Computed values

Formula; Symmetry; Method; Remark; Computed band-gap energy [eV]
rhombohedral Ba2NdSbO6; R-3; GW (G0W0 from r2SCAN); 4f levels left out; 6.3
orthorhombic intermetallic ZrAgZnSn; Pmmm; r²SCAN; -; 0.0
hexagonal calcium scandium nickel arsenide (CaScNi2As2); P63/mmc; r²SCAN; -; 0.0
monoclinic C13H19ClO4; P21; HSE; -; 5.8